Simulation summary

HSE06 hybrid DFT run on monoclinic HfO2, Hg atom occupying a Hf lattice site (Hg_{Hf}), μ_tot(q = -3) = 1 μB, μ_tot(q = -4) = 0 μB, q = -3 in a metastable atomic configuration (remark: one charge is never the lowest (negative U); it has rearranged away from the named sites; such energies were too low in their lab check) finished: vertical emission energy for radiative electron capture at charge state -3 = 0.25 eV, vertical photoionization energy for electron emission from charge state -4 = 3.17 eV